Within PBEsol on HSE06 geometries, N on O's site next to Zn on In's site in bixbyite In2O3 (space group Ia-3) (charge +3, spin 1/2, on the In site with 6 O at a mean 2.19 Å, about C1 symmetry, nucleus: In with 6 O at 2.12 to 2.31 Å, 3.39 Å from the atom with the most spin) (remark: the isotropic part lacks core polarization) is found to have an isotropic hyperfine coupling constant a_iso for ¹¹⁵In of 92.4 MHz and a ¹¹⁵In anisotropic HF coupling A_aniso (A∥ = A_iso + 2A_aniso) of 5.64 MHz.